Computed values

With r²SCAN+rVV10, we obtain for C14H7N3O6 (P2/c) an E(VB) − E(VB−1) of 0.00 eV. Calculations on RbLiBr2 (Cmcm) with r²SCAN+rVV10 yield an E(VB) − E(VB−1) of 0.11 eV.